Crystal; Symmetry; Theory; Average interband contribution to Im(ε) in the 800–2500 nm range
hexagonal intermetallic Y2RuIn3; P63/mmc, #194; DFT-r2SCAN; 32
monoclinic Sc6Sb3As2Se; C2/m, #12; DFT-r2SCAN; 9.0
tetragonal calcium rhodium boride CaRh4B4; P42/n, #86; DFT-r2SCAN; 17
La2Cu4AlSn3; P-4m2; DFT-r2SCAN; 23